DFT results

At the r2SCAN level, an O atom (bonded to 3 Ga; 3.99 Å from the defect) at an O vacancy holding one H (charge -1; as H on metal; the missing O was bonded to 3 Ga; nearest metals Ga at 1.8 Å, Ga at 1.9 Å, Ga at 2.2 Å, Ga at 3.3 Å and Ga at 3.9 Å) in amorphous In-Ga mixed oxide with a molar In-to-Ga ratio of 1:5 (remark: not checked against measurements; a learned potential made the glass; metals trap two of the electrons, and in HSE06 such forms are almost never as stable as charge +1; without the cell's charged background, about 0.2 eV higher per unit of positive charge; with the core hole its sign may differ) shows an O 1s binding energy shift in the initial-state approximation, relative to the O mean in the pristine film of 0.45 eV and an initial-state contribution to the O 1s binding energy shift, referenced to the same atom with no defect present of 0.39 eV.
According to r2SCAN, an O atom (bonded to 1 In, 1 Ga and 1 Zn; 1.78 Å from the defect) at interstitial H (charge +1; as a hydroxyl; nearest metals Zn at 2.3 Å, Ga at 2.4 Å, Zn at 2.8 Å, In at 3.0 Å and Ga at 3.1 Å) in glassy InGaZnO4 (remark: not checked against measurements; a learned potential made the glass; the structure isn't a minimum in HSE06; includes a lasting rearrangement of the glass; without the cell's charged background, about 0.2 eV higher per unit of positive charge; with the core hole its sign may differ) has an O 1s binding energy shift in the initial-state approximation, relative to the O mean in the pristine film of 0.36 eV and an initial-state contribution to the O 1s binding energy shift, referenced to the same atom with no defect present of 0.34 eV.
At the r2SCAN level, an O atom (of a hydroxyl; neighbours In at 2.24 Å (which has 5 O), In at 2.29 Å (6 O), In at 2.31 Å (5 O); H at 0.986 Å; 0.99 Å from the defect) at an O vacancy holding two H (charge +2; as one H on metal and a hydroxyl; the missing O was bonded to 1 In, 1 Ga and 1 Zn; nearest metals Ga at 1.8 Å, Zn at 2.1 Å, In at 2.1 Å, Ga at 3.0 Å and Zn at 3.6 Å) in non-crystalline In–Ga–Zn oxide with [In]:[Ga]:[Zn] = 2:1:1 (remark: not checked against measurements; a learned potential made the glass; includes a lasting rearrangement of the glass; without the cell's charged background, about 0.2 eV higher per unit of positive charge; with the core hole its sign may differ) shows an O 1s binding energy shift in the initial-state approximation, relative to the O mean in the pristine film of 0.57 eV and an initial-state contribution to the O 1s binding energy shift, referenced to the same atom with no defect present of 0.97 eV.
At the r2SCAN level, an O atom (bonded to 1 Ga and 3 Zn; 3.64 Å from the defect) at an O vacancy (charge +2; the missing O was bonded to 2 In and 1 Ga; nearest metals In at 2.3 Å, In at 2.4 Å, Ga at 2.6 Å, Zn at 3.4 Å and Ga at 3.5 Å) in non-crystalline In–Ga–Zn oxide with [In]:[Ga]:[Zn] = 3:1:2 (remark: not checked against measurements; a learned potential made the glass; without the cell's charged background, about 0.2 eV higher per unit of positive charge; with the core hole its sign may differ) shows an O 1s binding energy shift in the initial-state approximation, relative to the O mean in the pristine film of 0.51 eV and an initial-state contribution to the O 1s binding energy shift, referenced to the same atom with no defect present of -0.03 eV.
At the r2SCAN level, an O atom (bonded to 3 In and 1 Zn; 3.75 Å from the defect) at an O vacancy (charge 0; the missing O was bonded to 3 In and 1 Ga; nearest metals In at 2.1 Å, In at 2.1 Å, Ga at 2.2 Å, In at 2.4 Å and In at 2.6 Å) in non-crystalline In–Ga–Zn oxide with [In]:[Ga]:[Zn] = 3:1:1 (remark: not checked against measurements; a learned potential made the glass; it may ionize in a larger cell; with the core hole its sign may differ) shows an O 1s binding energy shift in the initial-state approximation, relative to the O mean in the pristine film of 0.19 eV and an initial-state contribution to the O 1s binding energy shift, referenced to the same atom with no defect present of 0.22 eV.
According to r2SCAN, an O atom (bonded to 2 In and 2 Zn; 2.70 Å from the defect) at interstitial H (charge -1; as H on metal; nearest metals Zn at 1.7 Å, In at 2.0 Å, In at 3.0 Å, Zn at 3.1 Å and In at 3.5 Å) in non-crystalline In–Ga–Zn oxide with [In]:[Ga]:[Zn] = 5:1:3 (remark: not checked against measurements; a learned potential made the glass; usually not the lowest form at this charge; without the cell's charged background, about 0.2 eV higher per unit of positive charge; with the core hole its sign may differ) has an O 1s binding energy shift in the initial-state approximation, relative to the O mean in the pristine film of -0.40 eV and an initial-state contribution to the O 1s binding energy shift, referenced to the same atom with no defect present of 0.00 eV.
According to r2SCAN, an O atom (bonded to 1 In and 3 Zn; 3.30 Å from the defect) at an O vacancy (charge 0; the missing O was bonded to 1 In and 3 Zn; nearest metals Zn at 1.7 Å, In at 1.9 Å, Zn at 2.1 Å, Zn at 2.4 Å and Zn at 3.2 Å) in amorphous In-Zn mixed oxide with a molar In-to-Zn ratio of 1:3 (remark: not checked against measurements; a learned potential made the glass; it may ionize in a larger cell; with the core hole its sign may differ) has an O 1s binding energy shift in the initial-state approximation, relative to the O mean in the pristine film of -0.05 eV and an initial-state contribution to the O 1s binding energy shift, referenced to the same atom with no defect present of -0.21 eV.
According to r2SCAN, an O atom (bonded to 2 In and 1 Ga; 2.88 Å from the defect) at an O vacancy holding one H (charge -1; as H on metal; the missing O was bonded to 3 In and 1 Ga; nearest metals Ga at 1.6 Å, In at 2.3 Å, In at 2.6 Å, In at 3.0 Å and In at 3.6 Å) in amorphous In-Ga oxide (In:Ga = 3:1) (remark: not checked against measurements; a learned potential made the glass; it may ionize in a larger cell; metals trap two of the electrons, and in HSE06 such forms are almost never as stable as charge +1; without the cell's charged background, about 0.2 eV higher per unit of positive charge; with the core hole its sign may differ) has an O 1s binding energy shift in the initial-state approximation, relative to the O mean in the pristine film of -0.03 eV and an initial-state contribution to the O 1s binding energy shift, referenced to the same atom with no defect present of -0.07 eV.
At the r2SCAN level, an O atom (bonded to 2 In and 1 Zn; 3.09 Å from the defect) at an O vacancy (charge +2; the missing O was bonded to 2 In and 1 Zn; nearest metals Zn at 2.1 Å, In at 2.2 Å, In at 2.3 Å, In at 3.3 Å and Zn at 3.5 Å) in non-crystalline In–Ga–Zn oxide with [In]:[Ga]:[Zn] = 2:1:3 (remark: not checked against measurements; a learned potential made the glass; without the cell's charged background, about 0.2 eV higher per unit of positive charge; with the core hole its sign may differ) shows an O 1s binding energy shift in the initial-state approximation, relative to the O mean in the pristine film of -0.87 eV and an initial-state contribution to the O 1s binding energy shift, referenced to the same atom with no defect present of 0.29 eV.
At the r2SCAN level, an O atom (bonded to 3 In; 2.68 Å from the defect) at interstitial H (charge -1; as H on metal; nearest metals In at 1.8 Å, In at 1.8 Å, In at 3.2 Å, In at 3.3 Å and In at 3.5 Å) in non-crystalline In–Ga–Zn oxide with [In]:[Ga]:[Zn] = 10:1:1 (remark: not checked against measurements; a learned potential made the glass; usually not the lowest form at this charge; includes a lasting rearrangement of the glass; without the cell's charged background, about 0.2 eV higher per unit of positive charge; with the core hole its sign may differ) shows an O 1s binding energy shift in the initial-state approximation, relative to the O mean in the pristine film of -0.25 eV and an initial-state contribution to the O 1s binding energy shift, referenced to the same atom with no defect present of -0.03 eV.
At the r2SCAN level, an O atom (neighbours Ga at 1.84 Å (which has 4 O), Ga at 1.92 Å (4 O), In at 2.09 Å (5 O); 2.4 Å from the defect) at an O vacancy (charge +2; the missing O was bonded to 2 In and 1 Ga; nearest metals In at 2.2 Å, In at 2.2 Å, Ga at 2.3 Å, Ga at 3.5 Å and Ga at 3.5 Å) in amorphous In-Ga mixed oxide with a molar In-to-Ga ratio of 1:1 (remark: not checked against measurements; a learned potential made the glass; without the cell's charged background, about 0.2 eV higher per unit of positive charge; with the core hole its sign may differ) shows an O 1s binding energy shift in the initial-state approximation, relative to the O mean in the pristine film of 0.98 eV and an initial-state contribution to the O 1s binding energy shift, referenced to the same atom with no defect present of 1.07 eV.
At the r2SCAN level, an O atom (bonded to 2 In and 1 Zn; 2.77 Å from the defect) at an O vacancy holding one H (charge -1; as H on metal; the missing O was bonded to 3 In and 1 Ga; nearest metals Ga at 2.0 Å, In at 2.3 Å, In at 2.3 Å, In at 2.8 Å and Zn at 3.5 Å) in non-crystalline In–Ga–Zn oxide with [In]:[Ga]:[Zn] = 3:2:1 (remark: not checked against measurements; a learned potential made the glass; it may ionize in a larger cell; metals trap two of the electrons, and in HSE06 such forms are almost never as stable as charge +1; includes a lasting rearrangement of the glass; without the cell's charged background, about 0.2 eV higher per unit of positive charge; with the core hole its sign may differ) shows an O 1s binding energy shift in the initial-state approximation, relative to the O mean in the pristine film of -0.25 eV and an initial-state contribution to the O 1s binding energy shift, referenced to the same atom with no defect present of 0.05 eV.
According to r2SCAN, an O atom (bonded to 2 In and 1 Ga; 3.10 Å from the defect) at an O vacancy holding one H (charge +1; as H on metal; the missing O was bonded to 3 In and 1 Ga; nearest metals Ga at 1.8 Å, In at 2.4 Å, In at 2.5 Å, In at 2.5 Å and Ga at 3.6 Å) in non-crystalline In–Ga–Zn oxide with [In]:[Ga]:[Zn] = 2:1:2 (remark: not checked against measurements; a learned potential made the glass; without the cell's charged background, about 0.2 eV higher per unit of positive charge; with the core hole its sign may differ) has an O 1s binding energy shift in the initial-state approximation, relative to the O mean in the pristine film of -0.35 eV and an initial-state contribution to the O 1s binding energy shift, referenced to the same atom with no defect present of 0.16 eV.
According to r2SCAN, an O atom (bonded to 2 Ga and 1 Zn; 3.24 Å from the defect) at interstitial H (charge -1; as H on metal; nearest metals Ga at 1.6 Å, Zn at 1.8 Å, Ga at 2.9 Å, Ga at 3.2 Å and Zn at 3.2 Å) in amorphous Ga-Zn mixed oxide with a molar Ga-to-Zn ratio of 2:1 (remark: not checked against measurements; a learned potential made the glass; usually not the lowest form at this charge; includes a lasting rearrangement of the glass; without the cell's charged background, about 0.2 eV higher per unit of positive charge; with the core hole its sign may differ) has an O 1s binding energy shift in the initial-state approximation, relative to the O mean in the pristine film of -0.03 eV and an initial-state contribution to the O 1s binding energy shift, referenced to the same atom with no defect present of 0.11 eV.
According to r2SCAN, an O atom (bonded to 4 Ga; 3.99 Å from the defect) at interstitial H (charge +1; as a hydroxyl; nearest metals Ga at 2.3 Å, Zn at 2.5 Å, Ga at 2.5 Å, Ga at 2.5 Å and Zn at 2.8 Å) in non-crystalline In–Ga–Zn oxide with [In]:[Ga]:[Zn] = 1:4:1 (remark: not checked against measurements; a learned potential made the glass; without the cell's charged background, about 0.2 eV higher per unit of positive charge; with the core hole its sign may differ) has an O 1s binding energy shift in the initial-state approximation, relative to the O mean in the pristine film of 0.21 eV and an initial-state contribution to the O 1s binding energy shift, referenced to the same atom with no defect present of 0.10 eV.
At the r2SCAN level, an O atom (bonded to 2 In and 1 Zn; 3.48 Å from the defect) at an O vacancy (charge 0; the missing O was bonded to 3 In and 1 Zn; nearest metals In at 1.7 Å, Zn at 1.8 Å, In at 2.2 Å, In at 3.0 Å and In at 3.3 Å) in amorphous In-Zn mixed oxide with a molar In-to-Zn ratio of 2:1 (remark: not checked against measurements; a learned potential made the glass; it may ionize in a larger cell; with the core hole its sign may differ) shows an O 1s binding energy shift in the initial-state approximation, relative to the O mean in the pristine film of -0.38 eV and an initial-state contribution to the O 1s binding energy shift, referenced to the same atom with no defect present of -0.03 eV.
According to r2SCAN, an O atom (bonded to 4 In; 3.00 Å from the defect) at interstitial H (charge -1; as H on metal; nearest metals In at 1.9 Å, In at 2.0 Å, In at 2.8 Å, In at 2.8 Å and In at 3.1 Å) in glassy In2O3 (remark: not checked against measurements; a learned potential made the glass; usually not the lowest form at this charge; includes a lasting rearrangement of the glass; without the cell's charged background, about 0.2 eV higher per unit of positive charge; with the core hole its sign may differ) has an O 1s binding energy shift in the initial-state approximation, relative to the O mean in the pristine film of -0.26 eV and an initial-state contribution to the O 1s binding energy shift, referenced to the same atom with no defect present of -0.27 eV.
According to r2SCAN, an O atom (bonded to 1 Ga and 3 Zn; 3.27 Å from the defect) at an O vacancy (charge +2; the missing O was bonded to 4 Zn; nearest metals Zn at 2.2 Å, Zn at 2.3 Å, Zn at 2.5 Å, Zn at 2.6 Å and Zn at 2.7 Å) in non-crystalline In–Ga–Zn oxide with [In]:[Ga]:[Zn] = 1:3:6 (remark: not checked against measurements; a learned potential made the glass; without the cell's charged background, about 0.2 eV higher per unit of positive charge; with the core hole its sign may differ) has an O 1s binding energy shift in the initial-state approximation, relative to the O mean in the pristine film of 0.55 eV and an initial-state contribution to the O 1s binding energy shift, referenced to the same atom with no defect present of 0.31 eV.
According to r2SCAN, an O atom (bonded to 1 Ga and 2 Zn; 2.88 Å from the defect) at an O vacancy holding one H (charge +1; as H on metal; the missing O was bonded to 1 In, 1 Ga and 2 Zn; nearest metals Zn at 1.9 Å, Ga at 1.9 Å, In at 2.2 Å, Zn at 2.4 Å and In at 3.4 Å) in amorphous In-Ga-Zn oxide (In:Ga:Zn = 1:1:2) (remark: not checked against measurements; a learned potential made the glass; without the cell's charged background, about 0.2 eV higher per unit of positive charge; with the core hole its sign may differ) has an O 1s binding energy shift in the initial-state approximation, relative to the O mean in the pristine film of -0.21 eV and an initial-state contribution to the O 1s binding energy shift, referenced to the same atom with no defect present of 0.13 eV.
At the r2SCAN level, an O atom (bonded to 1 In and 2 Zn; 3.06 Å from the defect) at an O vacancy holding one H (charge +1; as H on metal; the missing O was bonded to 2 In and 1 Zn; nearest metals In at 2.0 Å, Zn at 2.1 Å, In at 2.2 Å, In at 3.1 Å and Zn at 3.7 Å) in amorphous In-Zn mixed oxide with a molar In-to-Zn ratio of 1:1 (remark: not checked against measurements; a learned potential made the glass; without the cell's charged background, about 0.2 eV higher per unit of positive charge; with the core hole its sign may differ) shows an O 1s binding energy shift in the initial-state approximation, relative to the O mean in the pristine film of -0.21 eV and an initial-state contribution to the O 1s binding energy shift, referenced to the same atom with no defect present of 0.15 eV.
At the r2SCAN level, an O atom (bonded to 1 Ga and 3 Zn; 3.64 Å from the defect) at an O vacancy (charge +2; the missing O was bonded to 1 Ga and 3 Zn; nearest metals Zn at 2.2 Å, Zn at 2.4 Å, Ga at 2.4 Å, Zn at 2.6 Å and Ga at 3.1 Å) in non-crystalline In–Ga–Zn oxide with [In]:[Ga]:[Zn] = 1:1:4 (remark: not checked against measurements; a learned potential made the glass; without the cell's charged background, about 0.2 eV higher per unit of positive charge; with the core hole its sign may differ) shows an O 1s binding energy shift in the initial-state approximation, relative to the O mean in the pristine film of 0.28 eV and an initial-state contribution to the O 1s binding energy shift, referenced to the same atom with no defect present of -0.37 eV.
According to r2SCAN, an O atom (bonded to 1 In and 3 Zn; 2.84 Å from the defect) at interstitial H (charge -1; as a hydroxyl; nearest metals Zn at 2.3 Å, Zn at 2.3 Å, Zn at 2.5 Å, In at 2.6 Å and Ga at 2.7 Å) in non-crystalline In–Ga–Zn oxide with [In]:[Ga]:[Zn] = 5:1:6 (remark: not checked against measurements; a learned potential made the glass; it may ionize in a larger cell; metals trap two of the electrons, and in HSE06 such forms are almost never as stable as charge +1; includes a lasting rearrangement of the glass; without the cell's charged background, about 0.2 eV higher per unit of positive charge; with the core hole its sign may differ) has an O 1s binding energy shift in the initial-state approximation, relative to the O mean in the pristine film of -0.27 eV and an initial-state contribution to the O 1s binding energy shift, referenced to the same atom with no defect present of -0.53 eV.
At the r2SCAN level, an O atom (bonded to 1 Ga and 2 Zn; 2.78 Å from the defect) at an O vacancy holding one H (charge +1; as H on metal; the missing O was bonded to 3 Ga; nearest metals Ga at 1.7 Å, Ga at 2.0 Å, Ga at 2.2 Å, Ga at 3.5 Å and Ga at 3.5 Å) in non-crystalline In–Ga–Zn oxide with [In]:[Ga]:[Zn] = 1:3:2 (remark: not checked against measurements; a learned potential made the glass; without the cell's charged background, about 0.2 eV higher per unit of positive charge; with the core hole its sign may differ) shows an O 1s binding energy shift in the initial-state approximation, relative to the O mean in the pristine film of -0.32 eV and an initial-state contribution to the O 1s binding energy shift, referenced to the same atom with no defect present of 0.40 eV.
According to r2SCAN, an O atom (bonded to 3 In and 1 Ga; 3.43 Å from the defect) at an O vacancy (charge 0; the missing O was bonded to 2 In and 1 Ga; nearest metals Ga at 1.6 Å, In at 1.9 Å, In at 2.4 Å, Ga at 3.0 Å and Ga at 3.4 Å) in amorphous In-Ga mixed oxide with a molar In-to-Ga ratio of 1:2 (remark: not checked against measurements; a learned potential made the glass; with the core hole its sign may differ) has an O 1s binding energy shift in the initial-state approximation, relative to the O mean in the pristine film of 0.14 eV and an initial-state contribution to the O 1s binding energy shift, referenced to the same atom with no defect present of -0.16 eV.
At the r2SCAN level, an O atom (bonded to 4 Ga; 2.47 Å from the defect) at an O vacancy holding one H (charge -1; as H on metal; the missing O was bonded to 3 Ga; nearest metals Ga at 1.3 Å, Ga at 1.6 Å, Ga at 2.6 Å, Ga at 3.5 Å and Ga at 3.5 Å) in glassy Ga2O3 (remark: not checked against measurements; a learned potential made the glass; metals trap two of the electrons, and in HSE06 such forms are almost never as stable as charge +1; without the cell's charged background, about 0.2 eV higher per unit of positive charge; with the core hole its sign may differ) shows an O 1s binding energy shift in the initial-state approximation, relative to the O mean in the pristine film of 0.46 eV and an initial-state contribution to the O 1s binding energy shift, referenced to the same atom with no defect present of -0.34 eV.